- polar orthorhombic (Pca21) HfO$_{2}$ with Ca on 3.12% of the cation sites and compensating vacancies on 1.56% of the O sites, coherent with the (111) plane of the polar phase at -3% biaxial strain, in its own most stable orientation, one SQS supercell (Hf$_{31}$CaO$_{63}$): HSE06 on r2SCAN+rVV10 geometries (remark: not checked against measurements) calculated band gap E$_{g}$ (counting any defect levels) 5.28 eV
- layered hexagonal (held flat) GaN with O on 6.25% of the anion sites and compensating vacancies on 2.08% of the cation sites, stress-free, Ga47N45O3 cell: DFT (PBEsol) (remark: the same calculation in HSE06 missed its lab check) calculated band gap E$_{g}$ (counting any defect levels) 1.47 eV
- scandium and tantalum co-doped tetragonal-phase Hf$_{0.5}$Zr$_{0.5}$O$_{2}$ (P42/nmc), at 3.12% and 3.12% of cation sites, respectively, fully relaxed, single Hf$_{15}$Zr$_{15}$ScTaO$_{64}$ SQS: HSE06 hybrid DFT (remark: not checked against measurements) calculated band gap E$_{g}$ (counting any defect levels) 5.63 eV
- rock salt GaN with Sc on 8.33% of the cation sites, stress-free, one quasi-random Ga44Sc4N48 cell: HSE06 on r2SCAN+rVV10 geometries (remark: this method missed its lab check) calculated band gap E$_{g}$ (counting any defect levels) 2.04 eV
- (111)-oriented SrTiO$_{3}$/LaAlO$_{3}$ perovskite superlattice, m = 3 and n = 1 cation layers, stress σ = 0, P1: DFT (PBEsol) (remark: not checked against measurements) calculated band gap E$_{g}$ 2.46 eV
- layered perovskite Sr$_{4}$Ti$_{3}$O$_{10}$ (Ruddlesden-Popper type) with Hf occupying 1 of the Ti sites in every 2 formula units, fully relaxed, space group C2/m: HSE06 on r2SCAN+rVV10 geometries (remark: not checked against measurements) calculated band gap E$_{g}$ 3.46 eV
- Ga-substituted rutile TiO$_{2}$ (8-f.u. supercell, 2 Ga_Ti, 1 oxygen vacancy), lowest-energy arrangement considered, (101) film with in-plane lattice parameters fixed to those of SnO$_{2}$, SG P1: HSE06 on r2SCAN+rVV10 geometries (remark: not checked against measurements; for one orientation of the dopants) calculated band gap E$_{g}$ 3.82 eV
- m-phase ZrO$_{2}$ (P21/c), uncompensated V_O site fraction 3.12%, lattice-matched to the (001) plane of the polar phase at +2% biaxial strain, in its own lowest-energy orientation, Zr$_{32}$O$_{62}$ supercell: HSE06 on r2SCAN+rVV10 geometries (remark: not checked against measurements) calculated band gap E$_{g}$ (counting any defect levels) 1.58 eV
- Mg-doped layered hexagonal ZnO (33.3% of cation sites, layers held flat), film constrained in plane to the (0001) net of the wurtzite phase, equibiaxial strain +1%, alloy modeled by one Zn$_{32}$Mg$_{16}$O$_{48}$ SQS: r2SCAN meta-GGA (remark: the same calculation in HSE06 missed its lab check) calculated band gap E$_{g}$ (counting any defect levels) 2.41 eV
- anatase TiO2 with 2 Gd for Ti and 1 O vacancy in 16 formula units, lowest arrangement found, stress-free, space group P1: HSE06 on r2SCAN+rVV10 geometries (remark: not checked against measurements; the anatase cell is probably only metastable; 4f levels left out) calculated band gap E$_{g}$ 3.72 eV
- wurtzite Al$_{0.75}$Sc$_{0.25}$N containing 8.33 at.% lanthanum relative to total cations, fully relaxed, single Al$_{32}$Sc$_{12}$La$_{4}$N$_{48}$ SQS: DFT (PBEsol) (remark: the same calculation in HSE06 missed its lab check) calculated band gap E$_{g}$ (counting any defect levels) 2.55 eV
- Y-doped m-HfO$_{2}$ (P21/c), 6.25 cat% Y, with 1.56% compensating O vacancies, coherent with the (001) plane of the polar phase at +1% biaxial strain, in its own most stable orientation, one SQS supercell (Hf$_{30}$Y$_{2}$O$_{63}$): HSE06 on r2SCAN+rVV10 geometries (remark: not checked against measurements) calculated band gap E$_{g}$ (counting any defect levels) 5.16 eV
- orthorhombic antipolar Hf$_{0.5}$Zr$_{0.5}$O$_{2}$ (space group No. 61, Pbca) containing gadolinium on 6.25% of its cation sites and charge-balancing oxygen vacancies on 1.56% of its O sites, coherent with the (111) plane of the polar phase at -3% biaxial strain, in its own most stable orientation, one SQS supercell (Hf$_{15}$Zr$_{15}$Gd$_{2}$O$_{63}$): HSE06 on r2SCAN+rVV10 geometries (remark: not checked against measurements; 4f levels left out) calculated band gap E$_{g}$ (counting any defect levels) 4.83 eV
- TiO$_{2}$:Hf (rutile, 1 Hf_Ti in 8 f.u.), epitaxial (110) film fully strained on SnO$_{2}$, monoclinic Cm phase: HSE06 on r2SCAN+rVV10 geometries (remark: not checked against measurements; functionals give different space groups; for one orientation of the dopants) calculated band gap E$_{g}$ 3.79 eV
- TiO$_{2}$:Hf (rutile, 1 Hf_Ti in 16 f.u.), stress-free, space group Fmmm: HSE06 on r2SCAN+rVV10 geometries (remark: not checked against measurements) calculated band gap E$_{g}$ 3.42 eV
- polar orthorhombic (Pca21) Hf$_{0.5}$Zr$_{0.5}$O$_{2}$ with Be on 6.25% of the cation sites and compensating vacancies on 3.12% of the O sites, 0 GPa, one Hf$_{15}$Zr$_{15}$Be$_{2}$O$_{62}$ quasirandom supercell, lowest of the unconstrained ferroelectric switching paths found, 32 formula units: HSE06 on r2SCAN+rVV10 geometries (remark: the saddle is unconfirmed) calculated band gap E$_{g}$ (at the transition state) 5.04 eV